First-principles data

At the DFT (PBEsol) level, the point defect Ga$_\text{In}$ in CuInSn$_2$ [#123] (doped with 25% gallium) (remark: doubtful: the k-mesh, or the interpolation on it, may be too coarse) shows a DOS within ~0.4 eV of E$_F$ of 0.407 states/eV per atom.